Computed values

Crystal & Space group & System & Method & Remark & Work function [eV] \\
\hline
Ho3N4OP & I4/mcm & (100) face, Ho termination above 2 N & DFT-r2SCAN & The ionisation energy lies outside the usual range, so it may be wrong & 1.44 \\